First-principles data

TiCoNi (Imma); PBEsol+SOC (remark: doubtful: it includes the strain energy of another functional's geometry); alloy formation enthalpy from the Fd-3m parent compounds TiCo2 and TiNi2: 28.46 meV per atom